Calculated properties

## amorphous HfO2 with 6.7 OH per nm², reaction [C8H17S]* + Hf(NMe2)4 → NMe2* + [C8H17S]Hf(NMe2)3 (Hf(NMe2)4 = tetrakis(dimethylamido)hafnium) at a full inhibitor layer of 1-octanethiol (bound by OctSH + OH* → C8H17S* + H2O; 4.2 per nm²), 1.19 nm² cell
HSE06-D3(BJ)//r2SCAN+rVV10 results
remark: not checked against measurements; one patch of a glass that a learned potential made
final-state energy with products adsorbed, relative to reactants at infinite separation: 2.09 eV